{"formula": "aqueous reaction H9FN6Si4 (SMILES F[Si]12N[SiH]3N[SiH](N[SiH](N3)N1)N2) + H2O → H11FN6OSi4 (SMILES N[SiH]1N[SiH]2N[SiH](N1)N[Si](O)(F)N2)", "case": "undissociated species, c = 1 mol/L, pure H2O as implicit solvent only", "xc": "LC-ωPBE-D3(BJ)/SMD//B3LYP-D4", "remark": "checked against only a few measurements", "reaction Gibbs energy Δ_rG at 25 °C [kJ/mol]": -86.7}
{"formula": "H2O + Si(OH)3(NHSiH3) → SiH3(NH2) + Si(OH)4 (in water)", "case": "undissociated species, c = 1 mol/L, pure H2O as implicit solvent only", "xc": "DLPNO-CCSD(T)/CBS//B3LYP-D4 plus ωB97M-V/SMD solvation", "remark": "checked against only a few measurements", "reaction Gibbs energy Δ_rG at 25 °C [kJ/mol]": -36.3}
{"formula": "HCl + Hf(OH)3(NH2) → NH3 + HfCl(OH)3 (in water)", "case": "undissociated species, c = 1 mol/L, pure H2O as implicit solvent only", "xc": "ωB97M-V/C-PCM//B3LYP-D4", "remark": "checked against only a few measurements", "reaction Gibbs energy Δ_rG at 25 °C [kJ/mol]": -138.6}
{"formula": "H2O2 + Sn(OH)3(OGa(OH)2(H2O)) → Sn(OH)3(OOH) + Ga(OH)3(H2O) (in water)", "case": "undissociated species, c = 1 mol/L, pure H2O as implicit solvent only", "xc": "ωB97M-V/SMD//B3LYP-D4", "remark": "checked against only a few measurements", "reaction Gibbs energy Δ_rG at 25 °C [kJ/mol]": 18.3, "ΔE_elec of reaction [kJ/mol]": 40.0}